Computed values

DFT-r2SCAN run on Mo diffusion along the [1-210] symmetric tilt boundary with a (10-13) boundary plane in hcp Ru (remark: this method missed its lab check) finished: segregation energy, E_seg, with respect to the most stable bulk site in Ru (negative for attraction) = -0.27 eV